Simulation summary

FH₇O₂V₄ (P1, triclinic) was studied in HISS, where its calculated bandgap energy equals 3.2 eV.
Within hybrid DFT (HSE06), the (100) CoGa₃Hf₃ surface (C2/m, monoclinic) (t_film = 9.3 Å) is found to have a calculated bandgap energy of 0.0 eV.
Within rev-vdW-DF2, C₆Hf₅Nb₄ (P1, triclinic) is found to have a calculated bandgap energy of 0.0 eV.
Within DFT-PBEsol, the (100) B₂Ba₂CaS₆ surface (C2/m, monoclinic) (t_film = 14.9 Å) is found to have a calculated bandgap energy of 1.9 eV.
Au₂MnSn₆ (Immm, orthorhombic) was studied in optB86b-vdW, where its calculated bandgap energy equals 0.0 eV.
Within hybrid DFT (HSE06), Bi₂CdMgNaRb (Pmm2, orthorhombic) is found to have a calculated bandgap energy of 0.2 eV.
Within HSEsol+SOC, the (101) surface of Rb2TeCl2Br4 (I4/m) (12.2 Å film) is found to have a calculated bandgap energy of 2.8 eV.
The (100) surface of W3MoC4 (Imm2) (4.3 Å film) was studied in hybrid DFT (HSE06), where its calculated bandgap energy equals 0.0 eV.
Within HSE12s, a slab model of the (100) surface of BaGa₃Pt (~11 Å thick, outermost Ga replaced by In) is found to have a calculated bandgap energy of 0.0 eV.
the (10-10) GeZr₂ surface (P-62m, hexagonal) (t_film = 12.8 Å) was studied in SOGGA, where its calculated bandgap energy equals 0.0 eV.
LuP₅Y₄ (I4/m, tetragonal) was studied in TM, where its calculated bandgap energy equals 0.0 eV.
Within TM, the (110) BeTe₂Zn surface (I-42d, tetragonal) (t_film = 10.3 Å) is found to have a calculated bandgap energy of 1.8 eV.
Within hybrid DFT (HSE06), the (110) CsH₅K₄ surface (C2/m, monoclinic) (t_film = 11.5 Å) is found to have a calculated bandgap energy of 3.0 eV.
S₅SeSn₃ (Cm, monoclinic) was studied in B1WC, where its calculated bandgap energy equals 2.0 eV.
Within HISS, the (001) F₄K₂Zn surface (I4/mmm, tetragonal) (t_film = 13.0 Å) is found to have a calculated bandgap energy of 7.2 eV.
the (001) NbTa₄ surface (I4/m, tetragonal) (t_film = 11.5 Å) was studied in hybrid DFT (HSE06), where its calculated bandgap energy equals 0.0 eV.
Within N12-SX, MgN₂Ti (R-3m, rhombohedral) is found to have a calculated bandgap energy of 1.3 eV.
A slab model of the (101) surface of Co₂MoTi₃ (film thickness ~9 Å, {310}-oriented with respect to the parent cubic axes, Ru in place of the outermost Co) was studied in PBEsol+DMFT, where its calculated bandgap energy equals 0.0 eV.
Within HSEsol, the (110) InPdPtY surface (F-43m, cubic) (t_film = 9.5 Å) is found to have a calculated bandgap energy of 0.0 eV.
Ir₂Sc₃Zn (P4/mmm, tetragonal) was studied in r2SCAN+SOC, where its calculated bandgap energy equals 0.0 eV.
AuBa₂FO₂ (R-3m, rhombohedral) was studied in hybrid DFT (HSE06), where its calculated bandgap energy equals 3.6 eV.
the (001) BCuTi surface (Cmcm, orthorhombic) (t_film = 6.0 Å) was studied in DFT-PBEsol, where its calculated bandgap energy equals 0.0 eV.
The (001) surface of Ta4NbC4 (I4/m) (4.4 Å film) was studied in DFT-PBEsol, where its calculated bandgap energy equals 0.0 eV.
Al₅CuIrNi₃ (P4mm, tetragonal) was studied in hybrid DFT (HSE06), where its calculated bandgap energy equals 0.0 eV.